DFT results

Within mBJ, a chromium substitutional on niobium in Al2Nb3C (P4132, No. 213) (8.33% Cr substitution) is found to have a net μ_spin per cell of 0.989 Bohr magnetons and a largest local spin magnetic moment μ_spin of 1.200 Bohr magnetons.
A neutral platinum-site vacancy (site 2 of 3) in Pt3ZrS2Se6 (P3m1, No. 156) (36 atoms/cell) was studied in r2SCAN+D3(BJ), where its DOS near EF (about ±0.4 eV) equals 0.326 states/eV per atom.